Simulation summary

| Formula | Symmetry | Functional | E_f [eV atom⁻¹] |
|---|---|---|---|
| parkerite (Ni3Bi2S2) | - | DFT (r2SCAN) | -0.32 |
| LaNi3Au2 | P6/mmm | DFT-PBEsol | -0.34 |
| Cu2OF2 | C2/c | r2SCAN+U+rVV10 | -1.46 |
| Ti2GeTc3O12 | I41md | r2SCAN+U | -2.29 |